Simulation summary

1. MoSe₂ multilayer with 3 layers ordered AbA, BaB, AbA from bottom to top, stacking written from the bottom layer up, anion sites capitalized: r²SCAN+rVV10 (remark: not checked against measurements) interlayer binding energy (per interface) 21.98 meV/Å², electrostatic potential step (vacuum above minus below) 0.0 mV, out-of-plane 2D polarization (positive upward) 0.000 pC/m
2. monoclinic IGZO (space group #10), antimony replacing gallium, cation-ordered structure, total magnetic moment 1 μB for q = +1 and 0 μB for q = 0: DD-r²SCAN (remark: one charge is never the lowest (negative U)) mass-weighted displacement ΔQ between the charge states (+1/0) 3.30 amu^½ Å, largest displacement of an atom between the charge states (+1/0) 0.22 Å
3. zinc(II) oxide, gold in an interstitial position: HSE06 hybrid DFT distance from the Au atom to its nearest neighbour, O (charge +1) 1.96 Å
4. gas-phase release of a singly charged iodine cation from CHFI⁺ to form CHF: ωB97M-V//ωB97X-D3(BJ) (remark: not checked against measurements) dissociation energy at 0 K 4.24 eV